{"formula": "Au4 Cu3 Pd1 Sn4", "sg": "C2/m, No. 12", "xc": "PET-OMAD-S (machine-learned potential)", "bulk modulus [GPa]": 108}
{"formula": "Al2 Ba1", "sg": "Fd3̄m, No. 227", "case": "keeping the CaAl₂ lattice", "xc": "PBEsol+D3(BJ)", "bulk modulus [GPa]": 95}